Computed values

Formula, Space group, System, Theory, Remark, "low-T effective defect formation energy, E_f^eff, for the on-stoichiometry crystal [eV]"
titanium monosilicide (TiSi), No. 62, point defect Si_{Ti}, r2SCAN + dilute-defect thermodynamics, not checked against measurements, 3.70
AlRe2, No. 139, point defect Re_{Al}, r2SCAN + dilute-defect thermodynamics, not checked against measurements, 1.37